DFT results

As measured, KClO4 (Pnma) has a band gap of 6.0 eV (approximate value). DD-r²SCANH predicts that high-temperature cubic KClO4 has a calculated bandgap of 10.43 eV. Measurements on Sn3O4 (phase not stated) find an optical gap of 2.62 eV (hydrothermally grown microspheres). r²SCAN predicts that Sn3O4 in P42/mbc, no. 135 has a calculated bandgap of 1.85 eV.